Calculated properties

Within DFT-r2SCAN, La2Pt3Zn4In in P-4m2 is found to have an average DOS within approximately ±0.4 eV of the Fermi level of 0.527 states/eV per atom.